We ran DFT-PBEsol on La2O5Re (P4/n, No. 85) and found that its density is 7.878 g/cm3, its ⟨dNN⟩ is 2.085 Å, its unit-cell edge length a is 8.792 Å, its lattice constant c is 5.933 Å and its average distance from the La site to its 8 nearest neighbors is 2.518 Å.